Calculated properties

According to hybrid DFT (HSE06), spinel Al₂MgSe₄ has a calculated minimum direct band gap of 2.66 eV. According to DFT (r2SCAN), FeSbAs (Pmn21) has a total magnetic moment per atom of 0.15 μ_B/atom.